First-principles data

binary-encounter-Bethe (BEB) theory on Hartree-Fock orbitals with an ωB97M-V threshold run on gaseous GeH2F, name: fluorogermyl radical (remark: not checked against measurements) finished: electron energy at the peak of the ionization cross section = 76 eV